Within DFT-PBEsol, Mg2ZnCuO4 (space group Pm) (remark: doubtful: the cell and its end members may not have kept one structure) is found to have an E_mix (ref. MgZnO2 and MgCuO2, both Pmn21) of 85.71 meV per atom.